{"formula": "zircon (ZrSiO4)", "case": "Ir_{Si} center", "xc": "r2SCAN", "remark": "the spin is unsure", "unpaired electron number in the q = -5 state": 0.0, "Ir site-projected magnetic moment inside the PAW augmentation sphere, defect charge +3 [μB]": 0.77, "Ir site-projected magnetic moment inside the PAW augmentation sphere, defect charge +2 [μB]": 0.43, "Ir site-projected magnetic moment inside the PAW augmentation sphere, defect charge 0 [μB]": 0.64, "Ir site-projected magnetic moment inside the PAW augmentation sphere, defect charge -2 [μB]": 0.72, "Ir site-projected magnetic moment inside the PAW augmentation sphere, defect charge -4 [μB]": 0.76}
{"formula": "HF/Si-terminated Mo3Si(110) with an F precoverage of 17.7 nm⁻²", "case": "1.35 nm² cell", "xc": "optB88-vdW//rev-vdW-DF2", "remark": "the same calculation in rev-vdW-DF2 missed its lab check on clean surfaces; the surface itself rearranges", "binding energy to the surface (negative if bound) [eV]": -0.21, "ΔE_ads relative to the clean surface (positive = weaker adsorption) [eV]": 0.04}
{"formula": "interstitial fluorine in amorphous indium gallium zinc oxide (In:Ga:Zn = 1:1:4)", "case": "at a site where it rests at charge -1 as a fluoride ion, with F bonded to Zn at 2.10 Å, Zn at 2.19 Å, Zn at 2.24 Å, In at 2.49 Å, Fermi level at the conduction band minimum, against ½F2", "xc": "HSE06 (relaxed in HSE06)", "remark": "a learned potential made the glass; not checked against measurements; one site in one model; may include the glass's own relaxation; includes a lasting rearrangement of the glass", "E_f (q = -1) [eV]": -3.47}
{"formula": "gas-phase reaction MoCl4(NCMe)2 + NH3 → MoCl3(NH2)(NCMe)2 + HCl", "case": "NCMe: acetonitrile", "xc": "PBE0-D3(BJ)", "remark": "not checked against measurements", "reaction entropy at a temperature of 298 K and a pressure of 1 bar [J/(mol K)]": 19}
{"formula": "β-Si3N4(0001) with 6.0 NH2 and 6.0 NH per nm²", "case": "reaction N-Zr(C5H5)(NH2)(NMe2)* + NH3 → N-Zr(C5H5)(NH2)2* + HNMe2 (co-reactant's ligand exchange; following N-H* + ZrCp(NMe2)3 → N-Zr(C5H5)(NMe2)2* + HNMe2 and then N-Zr(C5H5)(NMe2)2* + NH3 → N-Zr(C5H5)(NH2)(NMe2)* + HNMe2; the grafted Zr is bonded to one NH of the surface), 1.50 nm² cell", "xc": "transition-state theory on r2SCAN+rVV10", "remark": "this method missed its lab check on barriers", "base-10 logarithm of the forward reaction rate (s⁻¹ per vacant site) for the gaseous reactant at 1 Torr and 100 °C": -3.7, "base-10 logarithm of the forward reaction rate (s⁻¹ per vacant site) for the gaseous reactant at 1 Torr and 200 °C": -2.4, "base-10 logarithm of the forward reaction rate (s⁻¹ per vacant site) for the gaseous reactant at 1 Torr and 300 °C": -1.5, "base-10 logarithm of the forward reaction rate (s⁻¹ per vacant site) for the gaseous reactant at 1 Torr and 400 °C": -0.8, "log_10 k(100 °C) for barrier crossing by the adsorbed reactant (k in s⁻¹)": 1.6, "log_10 k(200 °C) for barrier crossing by the adsorbed reactant (k in s⁻¹)": 3.9}
{"formula": "the aqueous conversion of [Ta(C6H4O2)2(OH)2]⁻ (distorted octahedral, singlet, ligand bound by 4 phenolic O) to [Ta(C6H4O2)(C6H5O2)(OH)3]⁻ (octahedral, singlet, ligand bound by 3 phenolic O, protonated at phenolic O)", "case": "balanced by liquid water; ligand, in any protonation state: catecholate", "xc": "ωB97M-V/SMD//B3LYP-D4 with no outer waters", "remark": "not checked against measurements", "standard free energy change ΔG° at 25 °C [kJ mol⁻¹]": 25.7}
{"formula": "gas-phase dissociative electron attachment e⁻ + Ta(CH2SiMe3)Cl4 → Ta(CH2SiMe3)Cl3⁻ + Cl", "xc": "r2SCAN-D4//ωB97X-D3(BJ)", "remark": "not checked against measurements; a ground state's spin is unsure", "reaction threshold energy from thermochemistry at 0 K [eV]": 2.69}
{"formula": "polar orthorhombic (Pca21) HfO2 with Ca on 6.25% of the cation sites and Ta on 12.5% of the cation sites", "case": "stress-free, one quasi-random Hf26Ta4Ca2O64 cell, uniform polarization reversal through the tetragonal structure", "xc": "r2SCAN", "remark": "the same calculation in r2SCAN+rVV10 missed its lab check; real films switch at far lower fields", "intrinsic coercive field from the maximum slope of the switching path, forward [MV/cm]": 13.4, "intrinsic Ec from the steepest slope of the path (backward) [MV/cm]": 15.8}
{"formula": "monoclinic HfO2", "case": "(Mg_{Hf} + C_{O}) complex, charge 0, spin 1, on the O site with 3 Hf at a mean 2.08 Å, about C1 symmetry, nucleus: O with 3 Hf at 2.02 to 2.11 Å, 2.73 Å from the atom with the most spin", "xc": "HSE06", "remark": "the ground state is unsure", "¹⁷O principal hyperfine coupling constant (smallest in magnitude) [MHz]": -5.42, "¹⁷O principal hyperfine coupling constant (middle by magnitude) [MHz]": -5.53, "largest-magnitude principal value of the ¹⁷O hyperfine tensor [MHz]": -14.8, "core contribution to the ¹⁷O Fermi contact term [MHz]": 2.31}
{"formula": "the reaction Ni(dmap)2* → Ni(CH3N(CH3)CH2C(CH3)O)(dmap)* + H* on Al-terminated NiAl(100)", "case": "dmap: 1-dimethylamino-2-propoxide", "xc": "optB88-vdW//rev-vdW-DF2", "remark": "this method puts whole depositions too far uphill; a bond is so stretched that an adsorbate may be little more than its pieces; close to its periodic image, so may depend on the cell's size", "reaction energy relative to isolated adsorbed species, without coadsorbate interactions [eV]": -0.01}
{"formula": "romarchite (SnO)", "case": "(H_{i} + H_{i}) complex, charge 0, C4v symmetry, local vibrational mode: the 3rd highest of 3, mainly a rattling of the whole H2 molecule, 2-fold degenerate", "xc": "r2SCAN", "harmonic frequency ω [cm-1]": 574, "harmonic vibrational wavenumber (fewer displacements, as in the comparison of functionals) [cm-1]": 576}
{"formula": "amorphous Ga-Zn-O with Ga:Zn = 5:1", "case": "Ga atom (bonded to 4 O; 3.78 Å from the defect) at interstitial H (charge -1; as H on metal; nearest metals Ga at 1.6 Å, Ga at 2.3 Å, Ga at 2.8 Å, Ga at 2.9 Å and Zn at 3.0 Å)", "xc": "HSE06 on r2SCAN geometries", "remark": "such values missed their lab check; a learned potential made the glass; usually not the lowest form at this charge", "gallium-71 quadrupolar coupling C_Q [MHz]": -18.1}
{"formula": "bare TiC(100)", "case": "ordered monolayer of the thiol C6H6S (R-SH → RS* + ½ H2, R = phenyl), 3.06 molecules per nm², 2 per cell", "xc": "optB88-vdW on rev-vdW-DF2 geometries", "remark": "this kind of calculation missed its lab check; such changes were mostly too negative; noisy by about 0.05 eV", "change in work function after coating (Δφ) [eV]": -1.43}
{"formula": "zincblende CdTe", "case": "(P_{Te} + Cl_{Te}) complex, charge 0, Cs symmetry, local vibrational mode: the 2nd highest of 4", "xc": "r2SCAN", "proportion of the vibrational mode's kinetic energy localised on the phosphorus of the defect": 0.88, "fraction of the mode's kinetic energy on a Cd atom 2.51 Å from the defect's P atom (larger fraction of 2 such atoms)": 0.06, "lesser of the fractional contributions to the mode kinetic energy from the 2 Cd neighbours 2.51 Å away from the P of the defect": 0.06, "vibration angle of the defect's P atom from a ⟨110⟩ direction [degrees]": 0}
{"formula": "amorphous In-Ga-O with In:Ga = 1:2", "case": "metal with the most spin at an O vacancy (charge +1)", "xc": "LAK on r2SCAN geometries", "remark": "not checked against measurements; a learned potential made the glass; the isotropic part lacks core polarization; such forms are almost never the stable ones; some sites may ionize in a larger cell", "¹¹⁵In A_iso, averaged over the 7 sites where that atom is In [MHz]": 3562, "¹¹⁵In isotropic hyperfine parameter a_iso (lower end of the range over 7 sites where that metal is In) [MHz]": 1628, "A_iso(¹¹⁵In) (max. of 7 sites where that metal is In) [MHz]": 6302, "1σ of the ¹¹⁵In Fermi-contact hyperfine coupling across 7 sites where that is In [MHz]": 1692, "site-averaged isotropic hyperfine coupling constant of ⁶⁹Ga over 21 sites where that is Ga [MHz]": 1866, "lowest isotropic ⁶⁹Ga hyperfine coupling constant among 21 sites where that is Ga [MHz]": 788}
{"formula": "As dangling-bond defect (Ga2In back-bonded) in the near-interface region of the Al2O3/In0.5Ga0.5As(110) stack", "case": "1.0 Å into the In0.5Ga0.5As from interface 1, the upper (110) face of In0.5Ga0.5As against Al2O3, total charge 0, reaction: As• + H2O → As-OH + H", "xc": "r2SCAN+rVV10", "remark": "one path at one site in one model; the released atom ends up bonded, not free; an end point may not be fully relaxed; the path dips below its start; not checked against measurements", "initial-state energy on the reaction path, measured from the bare neutral dangling bond and isolated H2O [eV]": -0.35}
{"formula": "amorphous In-Ga-Zn-O (In:Ga:Zn = 1:1:2)", "case": "12 non-hydroxyl O atoms (those within 4 Å of the defect) at interstitial H (charge +1; as a hydroxyl; nearest metals Zn at 2.4 Å, Zn at 2.6 Å, Zn at 2.8 Å, Ga at 2.9 Å and In at 3.0 Å)", "xc": "r2SCAN", "remark": "not checked against measurements; a learned potential made the glass; includes a lasting rearrangement of the glass; without the cell's charged background, about 0.2 eV higher per unit of positive charge", "mean initial-state ΔEB(O 1s) relative to the same atoms with no defect [eV]": 0.03}
{"formula": "substitutional Si on the Ga site near the interface of SiO2 on the polar faces of GaN", "case": "3.3 Å into the GaN from interface 1, the Ga face, (0001), of GaN against SiO2", "xc": "r2SCAN", "remark": "one site in one model; the same calculation in HSE06 missed its lab check", "thermodynamic charge transition level ε(+1/0) referenced to the GaN valence band maximum [eV]": 2.24}
{"formula": "cubic ZrN", "case": "Fe_{Zr} center", "xc": "r2SCAN", "remark": "not checked against measurements", "Ω_rel [Å3]": -3.3, "solute local moment [μB]": 3.2, "defect-induced change in total magnetic moment [μB]": 3.2, "slope of the defect formation energy versus biaxial strain in the (001) plane (tensile positive) [meV/%]": 85, "strain coefficient of the formation energy for uniaxial stress along [100], tension positive [meV/%]": 35}
{"formula": "amorphous In-Ga-Zn-O (In:Ga:Zn = 10:1:1)", "case": "metal with a share of the trapped electrons at an O vacancy (charge 0)", "xc": "LAK ΔSCF on r2SCAN geometries", "remark": "not checked against measurements; a learned potential made the glass; some sites may ionize in a larger cell; some sites include a lasting rearrangement of the glass", "In 3d core-level shift (CLS) averaged over 42 In sites and referenced to the mean In binding energy in the defect-free film [eV]": -0.29, "ΔEB(In 3d) relative to the In average in the defect-free film (minimum of 42 In sites) [eV]": -0.88, "In 3d chemical shift with respect to the average In 3d binding energy in the defect-free film, highest of 42 sites where that atom is indium [eV]": 0.29, "1σ width of the In 3d core-level shift (CLS) distribution for the 42 sites where that species is In [eV]": 0.26, "In 3d BE shift vs. the defect-free film's In mean (average of the 7 sites with 3 O as bonded neighbors) [eV]": -0.15, "In 3d BE shift vs. the defect-free film's In mean (average of the 24 sites with 4 O as bonded neighbors) [eV]": -0.34}
{"formula": "orthorhombic Sb2Se3", "sg": "Pnma", "case": "Sc_{Sb} center, on the 4c site with 5 Se neighbours at a mean 2.84 Å, with the pure elements as reservoirs", "xc": "HSE06", "remark": "a hybrid suits this metal reservoir poorly; not checked against measurements", "defect formation energy at mid-gap [eV]": -3.71, "favoured charge state with the Fermi energy at the middle of the band gap [e]": 0.00, "formation energy at the VBM for charge state +2 [eV]": -4.26, "formation energy at the VBM for charge state 0 [eV]": -3.71}
{"formula": "vitreous Ta2O5", "case": "reaction Ta-O + H2S → Ta-SH + H-O of one molecule with one Ta-O bond, at one 2.02 Å bond picked as typical, with the attacked Ta bonded to 6 O, and the leaving O to 2 Ta at an angle of 167° to the bond", "xc": "PBE0-D3(BJ) on r2SCAN+rVV10 geometries", "remark": "barely checked against measurements; a learned potential made the glass; probably about 0.2 eV too low, to judge by coupled cluster on molecules; the search is unsure in glasses with a metal; the attacked bond doesn't fully break", "E(TS) − E(free molecule) − E(empty glass) [eV]": 2.51}
{"formula": "N-decorated V_O near the interface between the (001) face of monoclinic HfO2 and amorphous SiO2", "case": "0.6 Å into the amorphous SiO2 from interface 1", "xc": "HSE06", "remark": "one site in one model; includes a wider rearrangement of the stack; not checked against measurements", "binding energy (positive if bound) relative to a free N atom (Fermi level at the VBM of monoclinic HfO2) [eV]": 2.82}
{"formula": "SiC (polytype 3C, space group F-43m, dopant S, C-site dopant occupancy 3.12%, concentration 1.5×10²¹ cm⁻³)", "case": "periodic array of neutral dopants, at the undoped r2SCAN lattice, no spin-orbit coupling", "xc": "LAK on r2SCAN geometries", "remark": "not checked against measurements", "electron–dopant coupling strength (RMS matrix element × cell volume, Δk = 1.44 Å⁻¹, 0.00 eV from the CB edge) [eV Å³]": 140}